DFT results

Crystal; Functional; Remark; Thermochemical threshold at 0 K [eV]
gas-phase dissociative ionization e⁻ + BMe2(NEtMe) → BMe2 + NEtMe⁺ (rearranged) + 2 e⁻; CCSD(T)//ωB97X-D3(BJ); not checked against measurements; 10.54